{"formula": "Cd3MgSe4", "sg": "Cmmm", "xc": "vdW-DF-cx", "remark": "doubtful: it includes the strain energy of another functional's geometry", "ΔE_f [eV atom⁻¹]": -0.72}
{"formula": "SnGe2Si2", "sg": "Cm", "xc": "PBEsol", "ΔE_f [eV atom⁻¹]": 0.07}
{"formula": "monoclinic HgZn5S6", "sg": "No. 6", "xc": "LDA", "ΔE_f [eV atom⁻¹]": -0.72}
{"formula": "YSc3B4O12", "sg": "R32", "xc": "LDA", "remark": "doubtful: it includes the strain energy of another functional's geometry", "ΔE_f [eV atom⁻¹]": -3.38}